[DFT-PBEsol] Mo_4/TiN(111)-Ti (clean surface, Ti-terminated), lowest flat-lying form (remark: includes a change of the slab's own moment; the slab's magnetism may be an artefact): minimum intra-cluster Mo-Mo bond length = 2.33 Å, distance to the nearest surface Ti atom = 2.56 Å, Σq_Bader over the cluster atoms = -1.94 e, Hirshfeld net spin population N↑ − N↓ of the cluster = 0.0 Bohr magnetons, adhesion energy relative to the free cluster frozen in its supported geometry (positive = bound) = 13.47 eV
[HISS] incorporated water (one molecule, as H2O or two hydroxyls) in amorphous In-Ga-Zn-O with [In]:[Ga]:[Zn] = 3:1:2, at a site beside a void where it rests at charge 0 as two hydroxyls, with O bonded to Ga at 1.86 Å, Zn at 2.02 Å, and O bonded to In at 2.11 Å, In at 2.33 Å, Fermi level at the conduction band minimum, against water vapour (remark: a learned potential made the glass; not checked against measurements, and a related check on crystals missed; without dispersion; one site in one model): formation energy of the defect in the 0 charge state = -1.60 eV
[DFT (LDA)] gallium-doped wurtzite Al₀.₆₇Sc₀.₃₃N (8.33% of cation sites), (0001) film at +3% biaxial strain, one quasi-random Al28Sc16Ga4N48 cell (remark: not checked against measurements): open-circuit LA velocity along c, vL^D = 7.90 km s⁻¹
[r2SCAN+rVV10] a shorted capacitor of polar (Pca21) Hf0.5Zr0.5O2 (001) between Pt(111) electrodes, 8 cation planes thick, ordered alloy, fcc Pt strained to fit the film, abrupt single-domain model, polarization counted from cubic fluorite, polarized from bottom to top, with one O moved from the film's outermost layer into the electrode at the top interface, one per 53 Å², neutral cell (remark: not checked against measurements; the electrode is strained by up to 5.7%; an unfinished lab check has two electrodes in the wrong order): energy to transfer that O atom into the electrode = 3.90 eV
[rev-vdW-DF2] MoHCp2 adsorbed on Mo/Si-terminated tetragonal MoSi2(110) (remark: this method missed its lab check): formation energy relative to Mo(s), CH₄(g) and H₂(g) = 9.53 eV
[r2SCAN ΔSCF on r2SCAN+rVV10 geometries] bare Cu(111), surface Cu atom (bonded to 9 Cu, and to N of the adsorbate; 0.1 Å above the adsorbate-free surface's top heavy atom; one of 2 alike) beside intact adsorbed N2H4, coverage 1.14 per nm²: binding energy of the Cu 2p3/2 photoemission line (zero at the Fermi level, calibrated using one measured line) = 932.54 eV, Cu 2p3/2 chemical shift referenced to the substrate's own Cu 2p3/2 line = -0.27 eV, initial-state Cu 2p3/2 chemical shift referenced to the substrate signal = -0.26 eV, final-state (screening) contribution to the Cu 2p3/2 binding energy shift from the substrate line = -0.01 eV
[ωB97M-V] gas-phase reaction NbH5 + NH3 → NbH4(NH2) + H2 (remark: not checked against measurements; the reactants first form a complex; the barrier from the reactants' complex may be much higher): enthalpy of activation at 298 K (one step, relative to separated reactants) = -42.0 kJ/mol, activation Gibbs energy ΔG‡ at 298 K and 1 bar for a single step, with separated reactants as the zero of energy = 1 kJ/mol, activation Gibbs energy ΔG‡ at 500 K and 1 bar for a single step, with separated reactants as the zero of energy = 31 kJ/mol, activation Gibbs energy ΔG‡ at 700 K and 1 bar for a single step, with separated reactants as the zero of energy = 60 kJ/mol, activation entropy at 298 K and 1 bar for a single step, relative to separated reactants = -146 J/(mol K)
[ωB97M-V//ωB97X-D3(BJ)] the gas-phase dissociative ionization e⁻ + C2HCl3 → CCl2CH⁺ (rearranged) + Cl + 2 e⁻, parent molecule: trichloroethylene: thermochemical threshold at 0 K = 12.39 eV